In3AlSb4 (C2/m), C2/m order with 46% unlike pairs by GGA-PBEsol -> enthalpy of formation 0.02 eV per atom